First-principles data

Task: estimate the PBE result for Zn₄Ni₂PtPd [Pmmm, orthorhombic] (1 + 1 superlattice).
Answer: computed E_gap 0.00 eV

Q: What does LDA give for MoZr₂HfN₄ [Cm, monoclinic]?
A: The computed E_gap is 0.00 eV.